Calculated properties

We ran B3LYP-D4/C-PCM on the first transition state in the wet etching of InN by F⁻(aq), modeled as In-N bond breaking in the In(OH)F(H2O)-NHIn(OH)2(H2O) cluster (3 further explicit waters, etchant at 1 mol/L, a path on which the metal first binds the new group; at this point: In-F forms and In-O breaks) and found that its In–N(leaving group) distance is 2.168 Å, its imaginary-mode frequency νi (magnitude) is 66 cm^-1, its forming In–F bond distance is 2.444 Å and its angle between the forming bond and the leaving-group bond is 80 °.